| compound | system | method | remark | result |
|---|---|---|---|---|
| polar o-Hf$_{0.5}$Zr$_{0.5}$O$_2$ with 12.5% of the cations replaced by La and 3.12% of the O sites left vacant as compensation | no applied stress, random alloy modelled by one Hf$_{14}$Zr$_{14}$La$_4$O$_{62}$ SQS, single-domain, axis convention: 1 the longest axis, 3 parallel to P on the fluorite-referenced branch | HSE | not checked against measurements; the polar phase is strongly distorted | C11 288 GPa; C22 357 GPa; C33 371 GPa; C23 129 GPa; C13 102 GPa; C12 113 GPa |
| Pca2₁ ZrO$_2$ with Y on 3.12% and Nb on 3.12% of the cation sites | no applied stress, random alloy modelled by one Zr$_{30}$YNbO$_{64}$ SQS, single-domain, axis convention: 1 the longest axis, 3 parallel to P on the fluorite-referenced branch | DFT-LDA | not checked against measurements | C11 395 GPa; C22 389 GPa; C33 367 GPa; C23 132 GPa; C13 126 GPa; C12 163 GPa |
| Ge-doped polar orthorhombic ZrO$_2$ (Pca2₁) with Ge on 3.12% of cation sites | no applied stress, random alloy modelled by one Zr$_{31}$GeO$_{64}$ SQS, single-domain, axis convention: 1 the longest axis, 3 parallel to P on the fluorite-referenced branch | HSE | not checked against measurements | C11 313 GPa; C22 390 GPa; C33 395 GPa; C23 130 GPa; C13 90 GPa; C12 118 GPa |
| polar o-Hf$_{0.5}$Zr$_{0.5}$O$_2$ with 6.25% of the cations replaced by La and 1.56% of the O sites left vacant as compensation | (111) thin film under 0% epitaxial strain, equal biaxial, one Hf$_{15}$Zr$_{15}$La$_2$O$_{63}$ SQS supercell, single-domain, Cartesian 1 along the longest lattice vector of the polar cell, 3 along +P with fluorite as the zero of polarization | r²SCAN | not checked against measurements | C11 335 GPa; C22 363 GPa; C33 368 GPa; C23 122 GPa; C13 103 GPa; C12 129 GPa |
| Gd-doped wurtzite AlN with Gd on 8.33% of cation sites | (0001) film, ε$_{xx}$ = ε$_{yy}$ = -3%, single SQS cell (Al$_{44}$Gd$_4$N$_{48}$), single ferroelectric domain | r2SCAN+rVV10 | not checked against measurements | C11 396 GPa; C12 176 GPa; C13 124 GPa; C33 403 GPa; C44 90 GPa |
| wurtzite Al$_{0.75}$Sc$_{0.25}$N alloyed with Zn and Hf at 2.08% and 2.08% of the cation sites, respectively | fully relaxed, single Al$_{34}$Sc$_{12}$HfZnN$_{48}$ SQS, single domain | DFT-LDA | not checked against measurements | C11 319 GPa; C12 154 GPa; C13 137 GPa; C33 227 GPa; C44 99 GPa |
| polar o-ZrO$_2$ with 6.25% of the cations replaced by Y and 1.56% of the O sites left vacant as compensation | (111) thin film under 0% epitaxial strain, equal biaxial, one Zr$_{30}$Y$_2$O$_{63}$ SQS supercell, single-domain, Cartesian 1 along the longest lattice vector of the polar cell, 3 along +P with fluorite as the zero of polarization | r²SCAN | not checked against measurements | C11 338 GPa; C22 374 GPa; C33 374 GPa; C23 125 GPa; C13 104 GPa; C12 135 GPa |
| polar orthorhombic (Pca21) HfO2 with Al on 6.25% of the cation sites and compensating vacancies on 1.56% of the O sites | (001) film at 0% biaxial strain, one quasi-random Hf30Al2O63 cell, single domain, axis 1 the long one and 3 along the polarization as counted from fluorite | GGA-PBEsol | not checked against measurements | C11 328 GPa; C22 379 GPa; C33 389 GPa; C23 129 GPa; C13 98 GPa; C12 127 GPa |
| Gd-doped wurtzite Al$_{0.83}$Sc$_{0.17}$N with Gd on 2.08% of cation sites | fully relaxed, single Al$_{39}$Sc$_8$GdN$_{48}$ SQS, single domain | GGA-PBEsol | not checked against measurements | C11 319 GPa; C12 140 GPa; C13 124 GPa; C33 256 GPa; C44 95 GPa |
| polar o-ZrO$_2$ with 6.25% of the cations replaced by Sr and 3.12% of the O sites left vacant as compensation | (111) thin film under -2% epitaxial strain, equal biaxial, one Zr$_{30}$Sr$_2$O$_{62}$ SQS supercell, single-domain, Cartesian 1 along the longest lattice vector of the polar cell, 3 along +P with fluorite as the zero of polarization | r²SCAN | not checked against measurements | C11 351 GPa; C22 358 GPa; C33 363 GPa; C23 126 GPa; C13 122 GPa; C12 149 GPa |
| Ti-doped polar orthorhombic Hf$_{0.5}$Zr$_{0.5}$O$_2$ (Pca2₁) with Ti on 6.25% of cation sites | (001) thin film under +1% epitaxial strain, equal biaxial, one Hf$_{15}$Zr$_{15}$Ti$_2$O$_{64}$ SQS supercell, single-domain, Cartesian 1 along the longest lattice vector of the polar cell, 3 along +P with fluorite as the zero of polarization | DFT-LDA | not checked against measurements | C11 330 GPa; C22 384 GPa; C33 361 GPa; C23 117 GPa; C13 93 GPa; C12 117 GPa |
| polar orthorhombic (Pca21) ZrO2 with Ti on 6.25% of the cation sites | (001) film at +2% biaxial strain, one quasi-random Zr30Ti2O64 cell, single domain, axis 1 the long one and 3 along the polarization as counted from fluorite | r2SCAN+rVV10 | not checked against measurements | C11 213 GPa; C22 351 GPa; C33 346 GPa; C23 109 GPa; C13 61 GPa; C12 59 GPa |
| Pca2₁ ZrO$_2$ with Si on 6.25% and Ce on 6.25% of the cation sites | no applied stress, random alloy modelled by one Zr$_{28}$Si$_2$Ce$_2$O$_{64}$ SQS, single-domain, axis convention: 1 the longest axis, 3 parallel to P on the fluorite-referenced branch | r2SCAN+rVV10 | not checked against measurements | C11 297 GPa; C22 334 GPa; C33 335 GPa; C23 121 GPa; C13 98 GPa; C12 113 GPa |
| wurtzite GaN alloyed with Ca and Nb at 16.7% and 8.33% of the cation sites, respectively | fully relaxed, single Ga$_{36}$Ca$_8$Nb$_4$N$_{48}$ SQS, single domain | r²SCAN | not checked against measurements | C11 259 GPa; C12 119 GPa; C13 103 GPa; C33 249 GPa; C44 67 GPa |
| polar o-ZrO$_2$ with 9.38% of the cations replaced by Zn and 4.69% of the O sites left vacant as compensation | no applied stress, random alloy modelled by one Zr$_{29}$Zn$_3$O$_{61}$ SQS, single-domain, axis convention: 1 the longest axis, 3 parallel to P on the fluorite-referenced branch | r²SCAN | not checked against measurements | C11 314 GPa; C22 337 GPa; C33 348 GPa; C23 133 GPa; C13 113 GPa; C12 128 GPa |
| polar o-ZrO$_2$ with 3.12% of the cations replaced by Sr and 1.56% of the O sites left vacant as compensation | (111) thin film under +3% epitaxial strain, equal biaxial, one Zr$_{31}$SrO$_{63}$ SQS supercell, single-domain, Cartesian 1 along the longest lattice vector of the polar cell, 3 along +P with fluorite as the zero of polarization | r2SCAN+rVV10 | not checked against measurements | C11 227 GPa; C22 341 GPa; C33 354 GPa; C23 104 GPa; C13 61 GPa; C12 85 GPa |